Calculations on the tetragonal Ir$_3$Pt(110) surface in No. 123 (9.6 Å thick film) with DFT-HSE06 yield a work function of 5.74 eV.

With DFT-r2SCAN, we obtain for the rhombohedral Nb$_3$C$_2$(0001) surface in No. 167 (7.5 Å thick film) a work function of 4.68 eV.